{"compound": "HfSiC2 (010)", "space_group": "Pmc21", "system": "6.2 Å film", "method": "PBEsol", "ionization potential [eV]": 4.17}
{"compound": "ordered Hf2.75Ti0.25N4", "space_group": "Pm", "method": "HSE06", "remark": "doubtful: the cell and its end members may not have kept one structure", "energy of mixing from Hf3N4 and Ti3N4 in the Pnma structure [meV/atom]": 4.214}